Formula  Space group  System  Theory  Result
cubic ZrAuIn intermetallic  F-43m  -  QSGW with the vertex  vertex-corrected QSGW band gap 0.54 eV; Eg^dir (QSGW + vertex) 0.63 eV
cubic ordered InAs0.75P0.25  P-43m  Cu_{i}  the study of a defect (r²SCAN+rVV10, against HSE06's band edges)  defect formation energy at mid-gap under the most favorable growth conditions 0.89 eV; interstitial E_f at EF = Eg/2 (elemental chemical potential) 0.89 eV
CdZnGe2P4  I-4  -  r²SCAN  formation energy -0.22 eV atom⁻¹
trigonal MgZnSeS (11-20) surface  P3m1  -  r²SCAN  IP 6.18 eV
3R-copper aluminum oxide  -  -  B3LYP  net spin moment 0.00 μB per atom
orthorhombic gadolinium zirconium oxide Gd2ZrO5  Pnma  -  HSE06  calculated direct band gap 5.43 eV
LiNbO3-type LiReO3  -  -  r²SCAN+rVV10  shear modulus 93 GPa; E 233 GPa
hexagonal scandium copper aluminum germanide Sc3CuAl3Ge2  P-62m  -  r²SCAN  bulk modulus B 101 GPa
Tl6Te3S  P21/c  -  r²SCAN  formation energy -0.26 eV atom⁻¹
BeZnSi2As4  I-42m  -  HSE06  calculated bandgap energy 1.15 eV
orthorhombic PdZnIn intermetallic  Cmcm  (021) facet  r²SCAN  γ_surf 1.01 J/m²
tetragonal ordered Hg0.5Zn0.5Te  I-42d  -  HSE06  calculated direct band gap 1.05 eV; calculated energy gap including spin-orbit interaction 0.75 eV